Simulation summary

V6AlP in Pm-3 / DFT (r2SCAN) / average QTAIM charge of V: 0.34 e / average QTAIM charge of Al: -0.39 e / average QTAIM charge of P: -1.65 e
BaNi4Sb2 in R-3m, #166 / DFT (r2SCAN) / average QTAIM charge of Ba: 1.16 e / average QTAIM charge of Ni: -0.12 e / average QTAIM charge of Sb: -0.34 e
Ti2Nb in Pmmn, #59 / DFT (r2SCAN) / average QTAIM charge of Ti: 0.55 e / average QTAIM charge of Nb: -1.10 e
La2PdIn in P4/mmm / DFT (r2SCAN) / average QTAIM charge of La: 1.28 e / average QTAIM charge of Pd: -1.45 e / average QTAIM charge of In: -1.11 e
Zr2Ni3Ga5 in Cmc2_1, #36 / DFT (r2SCAN) / average QTAIM charge of Zr: 1.56 e / average QTAIM charge of Ni: -0.86 e / average QTAIM charge of Ga: -0.11 e
ScPa3N6 in Cmc2_1, #36 / DFT (r2SCAN) / average QTAIM charge of Sc: 1.87 e / average QTAIM charge of Pa: 2.59 e / average QTAIM charge of N: -1.61 e
BaGaN in Cm, #8 / DFT (r2SCAN) / average QTAIM charge of Ba: 1.32 e / average QTAIM charge of Ga: -0.60 e / average QTAIM charge of N: -0.72 e
Sr5Ru2N7 in P-1, #2 / DFT (r2SCAN) / average QTAIM charge of Sr: 1.49 e / average QTAIM charge of Ru: 1.27 e / average QTAIM charge of N: -1.42 e
Bi2Sb2Te3Se3 in R3m, #160 / r2SCAN+rVV10 / average QTAIM charge of Bi: 0.98 e / average QTAIM charge of Sb: 0.74 e / average QTAIM charge of Te: -0.37 e / average QTAIM charge of Se: -0.78 e
BaNi2Ga in R-3m / DFT (r2SCAN) / average QTAIM charge of Ba: 1.15 e / average QTAIM charge of Ni: -0.51 e / average QTAIM charge of Ga: -0.13 e
CaScZn2 in P4/mmm, #123 / DFT (r2SCAN) / average QTAIM charge of Ca: 1.27 e / average QTAIM charge of Sc: 1.42 e / average QTAIM charge of Zn: -1.35 e
BiSF in P3m1, #156 / r2SCAN+rVV10 / average QTAIM charge of Bi: 1.68 e / average QTAIM charge of S: -0.88 e / average QTAIM charge of F: -0.81 e
SrGeSe2 in C2/c, #15 / r2SCAN+rVV10 / average QTAIM charge of Sr: 1.50 e / average QTAIM charge of Ge: 0.70 e / average QTAIM charge of Se: -1.10 e
Ho5Ga3 in P4/ncc, #130 / DFT (r2SCAN) / average QTAIM charge of Ho: 1.21 e / average QTAIM charge of Ga: -2.02 e
Ti13Nb3 in Amm2, #38 / DFT (r2SCAN) / average QTAIM charge of Ti: 0.26 e / average QTAIM charge of Nb: -1.12 e
AuSCl3 in C2/c / r2SCAN+rVV10 / average QTAIM charge of Au: 0.64 e / average QTAIM charge of S: 0.25 e / average QTAIM charge of Cl: -0.30 e
Ca7V3N9 in P2_1/m, #11 / DFT (r2SCAN) / average QTAIM charge of Ca: 1.46 e / average QTAIM charge of V: 1.71 e / average QTAIM charge of N: -1.71 e
PtVTe4 in C2/m, #12 / r2SCAN+rVV10 / average QTAIM charge of Pt: -0.42 e / average QTAIM charge of V: 1.14 e / average QTAIM charge of Te: -0.18 e
Y5Rh4Au in P4/mmm / DFT (r2SCAN) / average QTAIM charge of Y: 1.63 e / average QTAIM charge of Rh: -1.67 e / average QTAIM charge of Au: -1.49 e
YNiZnGe2 in I-4m2, #119 / DFT (r2SCAN) / average QTAIM charge of Y: 1.68 e / average QTAIM charge of Ni: -0.33 e / average QTAIM charge of Zn: 0.18 e / average QTAIM charge of Ge: -0.76 e
Hf2TaTe6 in C2/m, #12 / r2SCAN+rVV10 / average QTAIM charge of Hf: 1.76 e / average QTAIM charge of Ta: 1.40 e / average QTAIM charge of Te: -0.82 e
PaBr11 in P-1 / r2SCAN+rVV10 / average QTAIM charge of Pa: 2.42 e / average QTAIM charge of Br: -0.22 e
Cu4Zn2Ga3 in C2/m / DFT (r2SCAN) / average QTAIM charge of Cu: -0.20 e / average QTAIM charge of Zn: 0.13 e / average QTAIM charge of Ga: 0.18 e
Mg14ZnFeO16 in Pmmm / r2SCAN+U / average QTAIM charge of Mg: 1.74 e / average QTAIM charge of Zn: 1.30 e / average QTAIM charge of Fe: 1.39 e / average QTAIM charge of O: -1.69 e
Sc3Pd5In in P63/mcm / DFT (r2SCAN) / average QTAIM charge of Sc: 1.64 e / average QTAIM charge of Pd: -1.00 e / average QTAIM charge of In: 0.10 e
V3W3B4 in Amm2, #38 / DFT (r2SCAN) / average QTAIM charge of V: 0.97 e / average QTAIM charge of W: 0.56 e / average QTAIM charge of B: -1.14 e
NiZnBi in P2_1/m, #11 / DFT (r2SCAN) / average QTAIM charge of Ni: -0.30 e / average QTAIM charge of Zn: 0.16 e / average QTAIM charge of Bi: 0.14 e
YPd6Sn in P4/mmm, #123 / DFT (r2SCAN) / average QTAIM charge of Y: 1.74 e / average QTAIM charge of Pd: -0.44 e / average QTAIM charge of Sn: 0.88 e
Ga(SH)S in Pna21 / DFT (r2SCAN) / average QTAIM charge of Ga: 1.32 e / average QTAIM charge of H: 0.09 e / average QTAIM charge of S: -0.70 e
RhInGa in Pnma, #62 / DFT (r2SCAN) / average QTAIM charge of Rh: -0.92 e / average QTAIM charge of In: 0.56 e / average QTAIM charge of Ga: 0.35 e
Hf5Ir6Zn in Immm / DFT (r2SCAN) / average QTAIM charge of Hf: 1.80 e / average QTAIM charge of Ir: -1.56 e / average QTAIM charge of Zn: 0.34 e
EuC2 in C2/c / DFT (r2SCAN) / average QTAIM charge of Eu: 1.64 e / average QTAIM charge of C: -0.82 e